Calculated properties

Formula  Symmetry  Case  Theory  Remark  Result
LaLiPd2  Pmmn  neutral v_Pd, Pd-rich growth conditions  DFT-r2SCAN  -  energy of formation 1.27 eV
Cd2MgSe3  Imm2  (010)-oriented surface  RPBE  relaxed again to a volume 8% larger than its try's  DFT-RPBE adsorption energy E_ads of H 1.43 eV
barium calcium niobate  P-3m1  -  r2SCAN+rVV10  -  B_0 136 GPa
Ag2In3  P-3m1  (10-10)-oriented surface  DFT-r2SCAN  perhaps lowered by a distortion  surface formation energy 0.50 J m⁻²